fluorine-passivated Si(100)-2×1 surface with a single F on every dimer atom, surface Si atom (bonded to 3 Si, and to I of the adsorbate; 1.5 Å below the adsorbate-free surface's top heavy atom) beside reacted SiH2I2 (split into FH2ISi (with F from the slab, with no bond to the surface) and I (on Si)), surface coverage 0.85 nm⁻² | r2SCAN ΔSCF on r2SCAN+rVV10 geometries (remark: its lab check passed, but had no case like this; other products may be lower) | Si 2p3/2 binding energy (referenced to the vacuum level of the adsorbate-free surface, calibrated to one measured line) 106.18 eV | Si 2p3/2 binding energy shift relative to the substrate peak 0.63 eV | Si 2p3/2 initial-state shift vs. the substrate line 0.50 eV | final-state relaxation term in BE(Si 2p3/2) − BE(substrate Si 2p3/2) 0.13 eV